{"compound": "orthorhombic GeTi₃ (001) surface", "space_group": "Cmcm, #63", "system": "slab thickness = 9.1 Å", "method": "HSE06", "density of states within about 0.2 eV of the Fermi level [states/eV per atom]": 0.824}
{"compound": "trigonal Co₃Cu₂Ni₅", "space_group": "P3m1, #156", "method": "optB86b-vdW", "density of states within about 0.4 eV of the Fermi level [states/eV per atom]": 1.111, "spin polarisation near the Fermi level [%]": -65.05, "largest spin moment on one atom [μB]": 1.664}